{"formula": "La2CoNbS6", "sg": "P4/mmm", "xc": "PBEsol", "mass density [g/cm³]": 5.330, "avg. NN distance rNN [Å]": 2.431, "lattice parameter a [Å]": 6.400, "cell parameter along the c axis [Å]": 4.731, "mean distance between the niobium site and the 6 closest atoms [Å]": 2.364}